BaNb2WO6 [P-62m] was studied in r²SCAN, where its density equals 6.79 g/cm³, its energy above competing phases equals 89 meV/atom and its cohesive energy equals 6.70 eV/atom.
Within r²SCAN+rVV10, La4Si3 [I-43d] is found to have a density of 5.28 g/cm³, a cohesive energy of 5.25 eV/atom and a states at Fermi level of 0.031 per eV per atom.
CsZnAsO4 [P21/c] was studied in r²SCAN, where its density equals 4.46 g/cm³, its energy above competing phases equals -64 meV/atom and its cohesive energy equals 4.05 eV/atom.
CoCr3Cl12 [C2/m] was studied in r²SCAN+U+rVV10, where its density equals 3.05 g/cm³ and its energy above competing phases equals 23 meV/atom.